We ran PET-OMAD-S (machine-learned potential) on Nb3PdS6 [R-3] (remark: without LO-TO splitting) and found that its highest zone-center phonon frequency is 365 cm-1.